First-principles data

[OFR2] ordered Zr0.5Ti0.5O2(100) slab (space group P-421m), 7.1 Å film: EA = 4.60 eV
[r2SCAN+D3(BJ)-ATM] SrSnS2 (space group P21/m), (100) surface, 8.4 Å film: specific surface energy = 0.53 J/m^2
[r2SCAN] GaZr2 (space group I4/mcm): electronic density of states near the Fermi level (within about 0.4 eV) = 0.977 states/eV per atom, Voigt–Reuss–Hill shear modulus = 63.23 GPa, aggregate Young's modulus Y (VRH) = 159.6 GPa, elastic tensor component C11 = 170.0 GPa, elastic tensor component C12 = 78.07 GPa, elastic tensor component C13 = 79.39 GPa
[HSE06] AlHf3N2 (space group P63/mmc), neutral Hf-on-Al antisite (HfAl), 48-atom cell, from the pure elements (remark: doubtful: it includes the strain energy of another functional's geometry): formation enthalpy = 0.66 eV
[HSE06] Ta2YLaO8 (space group C2): electron band mass = 1.20 mₑ
[r2SCAN+rVV10] Ni3Rh (space group Pmmn): electronic density of states near the Fermi level (within about 0.2 eV) = 1.206 states/eV per atom, DOS spin polarization near E_F = -73.83 %, largest on-site spin moment = 0.982 μ_B
[r2SCAN+SOC] ZrTaC2 (space group P3m1), neutral Zr-on-Ta antisite (site 1 of 3), 36-atom cell, from the pure elements: formation enthalpy = -0.71 eV
[GW (G0W0@PBE)] ordered GeSe0.5Te0.5 (space group Cm): calculated energy gap = 0.57 eV
[SG4] Sn2SrCs2Se4 (space group C2/m): formation energy per atom = -1.06 eV/atom
[r2SCAN+rVV10] ordered PbSe0.75Te0.25 (space group C2/m), neutral vacancy on the Se sublattice (VSe) (site 2 of 3), 32-atom cell: calculated largest gap near E_F = 0.252 eV, calculated E_LUMO − E_HOMO = 0.252 eV
[PBEsol] ZnZr2HfP (space group Cmc21): Hf–neighbour distance averaged over the 4 closest atoms = 2.643 angstrom
[HSE06] Ga2CuBa8 (space group C2/m): electronic density of states near the Fermi level (within about 0.4 eV) = 0.808 states/eV per atom